Task: estimate the DFT (PBEsol) result for orthorhombic intermetallic CuIr$_3$ (space group Cmmm) (+2.4% uniaxial strain along [100], other dimensions held).
Answer: ⟨d$_{NN}$⟩ 2.670 Å, minimum distance from Cu to its nearest neighbors 2.670 Å and longest Cu–neighbour distance in the first coordination sphere 2.720 Å

Task: estimate the r2SCAN meta-GGA result for cubic intermetallic LiYPdPb (space group F$\bar{4}$3m) (on the lattice of LiYPdSn).
Answer: ⟨d$_{NN}$⟩ 2.908 Å and ⟨d⟩ from the Pb site to its 8 NNs 2.908 Å

Task: estimate the DFT-LDA result for orthorhombic In$_3$GaN$_2$As$_2$ (space group Cmm2).
Answer: electronic density of states near the Fermi level (within about 0.2 eV) 0.187 states/eV per atom

Task: estimate the r2SCAN meta-GGA result for triclinic silver tantalum niobium oxide (Ag$_2$TaNb$_5$O$_{16}$) (space group P1) (remark: without LO-TO splitting).
Answer: highest phonon wavenumber at q = 0 (without LO–TO splitting) 892 cm⁻¹

Task: estimate the r2SCAN meta-GGA result for hexagonal rubidium silver gold telluride (Rb$_2$AgAuTe$_2$) (space group P$\bar{6}$m2).
Answer: lowest ω$_{opt}$(Γ) (< 0 if imaginary) 32.50 cm⁻¹

Q: What does r2SCAN meta-GGA give for cubic intermetallic Pt$_2$AgSn (space group Fm$\bar{3}$m)?
A: The electronic density of states near the Fermi level (within about 0.2 eV) is 0.378 states/eV per atom, the ⟨v$_F$⟩ is 9.902 10⁵ m/s, the Drude ħω_p (rms average over x, y and z) is 7.878 eV and the product of resistivity and electron mean free path, averaged over directions is 8.256 10⁻¹⁶ Ω m².

Task: estimate the HSE06 hybrid DFT result for tetragonal titanium aluminum silicide (TiAl$_2$Si) (space group I$\bar{4}$m2).
Answer: calculated E$_g$ 0.00 eV

Q: What does r2SCAN meta-GGA give for tetragonal intermetallic MnCo$_7$ (space group P4/mmm)?
A: The calculated E$_g$ is 0.00 eV.

Task: estimate the MN15-L result for orthorhombic intermetallic TaVNi$_6$ (space group Cmmm) (+3% uniaxial strain along [100], other dimensions held).
Answer: electronic density of states near the Fermi level (within about 0.2 eV) 0.502 states/eV per atom

Task: estimate the PBEsol+D3 result for CdHgZn2Te4 (space group P-4m2).
Answer: incompressibility 59 GPa

Q: What does r²SCAN+rVV10+SOC give for tetragonal magnesium zinc selenide (Mg$_3$ZnSe$_4$) (space group I$\bar{4}$2m)?
A: The E$_f$ is -1.28 eV/atom.

Task: estimate the HISS result for monoclinic GdGaO$_3$ (gadolinium orthogallate) (space group C2/m) (remark: doubtful: the cell and its end members may not have kept one structure).
Answer: enthalpy of mixing ΔH$_{mix}$ from the C2/m end members Ga$_2$O$_3$ and Gd$_2$O$_3$ 157.7 meV per atom